First-principles data

HSE06 on r²SCAN geometries predicts that the I3 (T2) stacking fault on (0001) in BeO [P63mc] (repeated every 52 Å) has a theoretical BGN of 0.060 eV, a valence band maximum relative to that of the perfect crystal of 0.020 eV, an E_CBM − E_CBM(perfect crystal) of -0.039 eV and a theoretical band gap of the perfect crystal of 9.564 eV. HSE06 on r²SCAN geometries gives the intrinsic stacking fault on (111) in InP (indium monophosphide) [F-43m] (ε∥ = +2% (biaxial, in-plane, tension positive), repeat distance 47 Å) (remark: not checked against measurements; a shift away from the gap comes only from the repetition) a theoretical BGN of -0.021 eV, a valence band maximum relative to that of the perfect crystal of -0.007 eV and an E_CBM − E_CBM(perfect crystal) of 0.014 eV. r²SCAN gives the intrinsic stacking fault on (111) in GaAs (gallium monoarsenide) [F-43m] (periodic images 46 Å apart) (remark: not checked against measurements; a shift away from the gap comes only from the repetition) a theoretical BGN of 0.012 eV, a valence band maximum relative to that of the perfect crystal of 0.023 eV and an E_CBM − E_CBM(perfect crystal) of 0.011 eV. r²SCAN predicts that the I1 stacking fault on (0001) in GaN (gallium mononitride) [P6_3mc] (periodic images 49 Å apart) (remark: not checked against measurements) has a theoretical BGN of 0.026 eV, a valence band maximum relative to that of the perfect crystal of 0.012 eV and an E_CBM − E_CBM(perfect crystal) of -0.014 eV. TASK on r²SCAN geometries predicts that the coherent twin boundary on (111) in AlSb [F-43m] (a rotation twin, under 2% compressive biaxial strain in the plane, repeated every 36 Å) (remark: not checked against measurements; a shift away from the gap comes only from the repetition) has a theoretical BGN of -0.042 eV, a valence band maximum relative to that of the perfect crystal of 0.010 eV and an E_CBM − E_CBM(perfect crystal) of 0.052 eV. TASK on r²SCAN geometries gives the antiphase boundary on (110) in InAs (indium monoarsenide) [F-43m] (one fault every 30 Å, translated parallel to the plane from the ideal position, stretched 2% along both in-plane axes) (remark: not checked against measurements; a shift away from the gap comes only from the repetition) a theoretical BGN of 0.295 eV, a valence band maximum relative to that of the perfect crystal of 0.297 eV and an E_CBM − E_CBM(perfect crystal) of 0.002 eV. r²SCAN gives the antiphase boundary on (110) in BN (boron nitride) [F-43m] (after in-plane rigid-body translation from the ideal structure, 3% compressive strain normal to the plane, including work against the constant stress, fault spacing 28 Å) (remark: not checked against measurements) a theoretical BGN of 1.283 eV, a valence band maximum relative to that of the perfect crystal of 1.237 eV and an E_CBM − E_CBM(perfect crystal) of -0.046 eV. TASK on r²SCAN geometries predicts that the antiphase boundary on (110) in InSb (indium monoantimonide) [F-43m] (after in-plane rigid-body translation from the ideal structure, repeat period 30 Å) (remark: not checked against measurements) has a theoretical BGN of 0.283 eV, a valence band maximum relative to that of the perfect crystal of 0.266 eV and an E_CBM − E_CBM(perfect crystal) of -0.016 eV.